## In2Al4As3Sb3 (space group Cm), Ga replacing Al (site 1 of 4), dopant: Ga, 6.25%
HSE06 hybrid DFT results
unit-cell parameter a: 22.30 angstrom
length of lattice vector b: 4.280 angstrom
lattice parameter c: 7.419 angstrom
average bond length at the dopant site (4 nearest neighbors): 2.569 angstrom
volumetric strain based on volume per atom: 0.016 %

## tantalum palladium telluride (TaPd6Te) (space group P4/mmm), neutral vacancy on the Pd sublattice (next to 8 Pd and 4 Te), 32-atom simulation cell
r2SCAN-L results
density of electronic states g(E) within roughly 0.4 eV on either side of the Fermi level: 0.526 states/eV per atom

## Sn2Si2CGe3 (space group Cmm2)
PET-OMat-S (machine-learned potential) results
formation energy per atom: 0.26 eV atom⁻¹

## Nb-V-Ga compound NbV2Ga2 (space group P4/mbm), Ti replacing vanadium, site fraction 1/12
PET-OMat-S (machine-learned potential) results
substitution energy E_sub: -0.55 eV